Simulation summary

DD-PBE0 on HSE06 geometries predicts that C on Al's site next to Cl on O's site in α-Al2O3 in R-3c (charge +1, spin 1/2, about C1 symmetry, nucleus: Al with 6 O at 1.85 to 2.17 Å, 2.8 Å from the atom with the most spin) (remark: the isotropic part lacks core polarization) has a ²⁷Al isotropic hyperfine coupling constant of 11.1 MHz and a ²⁷Al dipolar hyperfine coupling b (A_∥ = a_iso + 2b) of 1.20 MHz. PBEsol on HSE06 geometries predicts that a B–Mg defect pair (B_Al–Mg_Al) in wurtzite aluminum nitride (charge +1, spin 1, about Cs symmetry, nucleus: Al with 4 N at 1.86 to 1.90 Å, 1.9 Å from the atom with the most spin, mean of 2 alike) (remark: the isotropic part lacks core polarization) has a ²⁷Al isotropic hyperfine coupling constant of -11.9 MHz and a ²⁷Al dipolar hyperfine coupling b (A_∥ = a_iso + 2b) of 0.63 MHz. r²SCAN on HSE06 geometries gives an Al–Zr defect pair (Al_Hf–Zr_Hf) in monoclinic hafnium oxide (charge 0, spin 1/2, about C1 symmetry, nucleus: Al with 6 O at 1.85 to 2.12 Å, part of the defect, 2.12 Å from the atom with the most spin) (remark: a lower, rearranged state exists; the isotropic part lacks core polarization) a ²⁷Al isotropic hyperfine coupling constant of -15.0 MHz and a ²⁷Al dipolar hyperfine coupling b (A_∥ = a_iso + 2b) of 0.66 MHz. r²SCAN on HSE06 geometries gives an Al–N defect pair (Al_Zr–N_O) in ordered Hf0.5Zr0.5O2 in No. 7 (polar orthorhombic phase, Hf and Zr in alternate (001) planes, charge -1, spin 1/2, on the O site with 1 Hf and 2 Zr at a mean 2.11 Å, about C1 symmetry, nucleus: Al with 5 O at 1.92 to 2.06 Å and 1 N at 1.97 Å, part of the defect, 1.97 Å from the atom with the most spin) (remark: the isotropic part lacks core polarization) a ²⁷Al isotropic hyperfine coupling constant of -37.9 MHz and a ²⁷Al dipolar hyperfine coupling b (A_∥ = a_iso + 2b) of 0.78 MHz.